First-principles data

Ba3Ga2Zn4 [#12] | r2SCAN meta-GGA | a-axis length 12.66 Å | b lattice parameter 4.409 Å | lattice parameter c 9.260 Å
Al2Mo4TaW [#166], Hf_Ta defect, 1 in 4 | GGA-PBEsol | ΔE_sub 0.42 eV